First-principles data

ordered In0.6Al0.4As0.4Sb0.6 (Imm2), +1.5% shear deformation between [010] and [100] by DFT-PBE → strain energy 0.371 meV per atom, stress in shear 0.257 GPa
ordered H2Mg0.5Zn0.5O2 (C2/m), +0.75% axial strain in the [010] direction by DFT (LDA) → strain energy 0.205 meV per atom, σ (uniaxial, tension positive) 1.170 GPa
AlGaO3 (R3c), (0001) biaxial strain, ε = +1.2% by DFT-PBEsol → strain energy 3.901 meV per atom, ⟨σ_∥⟩ (tension positive) 5.977 GPa
CoFe5NiPt (P4/mmm), +1.6% axial strain in the [010] direction by MACE-MPA-0 (machine-learned potential) → strain energy 0.834 meV per atom, σ (uniaxial, tension positive) 1.324 GPa
epsilon-H2Ti, (001) biaxial strain, ε = -0.8% by PET-OMAD-S (machine-learned potential) → strain energy 0.000 meV per atom, ⟨σ_∥⟩ (tension positive) 0.074 GPa
AlAsCr2 (P21), (100) biaxial strain, ε = +3% by DFT-PBEsol (remark: doubtful) → strain energy 18.34 meV per atom
ordered Hf0.5Zr0.5O2 (P-4m2), (001) biaxial strain, ε = +2% by SevenNet-0+D3(BJ) (machine-learned potential) → strain energy 14.88 meV per atom, ⟨σ_∥⟩ (tension positive) 10.50 GPa
delta′-NTi2, (100) biaxial strain, ε = +2% by PET-MAD-S 1.6 (machine-learned potential) → strain energy 10.99 meV per atom, ⟨σ_∥⟩ (tension positive) 6.809 GPa
perovskite-type CMn4 (Pm-3m), (111) biaxial strain, ε = -3% by SevenNet-l3i5 (machine-learned potential) → strain energy 9.644 meV per atom, ⟨σ_∥⟩ (tension positive) -5.463 GPa
Bi5Pd3Rh3Sb (Cm), [010] axis strained by +2.4%, remaining dimensions unchanged by MACE-MPA-0 (machine-learned potential) → strain energy 4.949 meV per atom, σ (uniaxial, tension positive) 2.951 GPa
ScAl2N3 (P3m1), -1% biaxial strain in the (0001) plane by PET-OMat-S (machine-learned potential) → strain energy 2.762 meV per atom, ⟨σ_∥⟩ (tension positive) -3.788 GPa
pyrite-type RuS2 (Pa-3), -1.5% uniaxial strain along [111] by PET-OMAD-S (machine-learned potential) → strain energy 2.412 meV per atom, σ (uniaxial, tension positive) -3.600 GPa
GeSc2SeTe3 (Imm2), -3% axial strain in the [010] direction by DFT (LDA) (remark: doubtful) → strain energy 13.30 meV per atom
C2N3Ti5 (I4/mmm), +1.5% axial strain in the [001] direction by GFN1-xTB (tight binding) → strain energy 2.218 meV per atom, σ (uniaxial, tension positive) 4.625 GPa
BeO (P42/mnm), -2% biaxial strain in the (001) plane by Tersoff (force field) → strain energy 12.27 meV per atom, ⟨σ_∥⟩ (tension positive) -12.69 GPa
ordered KTa0.5Nb0.5O3 (P4/mmm), +1.2% shear deformation between [100] and [001] by DFT-PBEsol → strain energy 0.568 meV per atom, stress in shear 1.167 GPa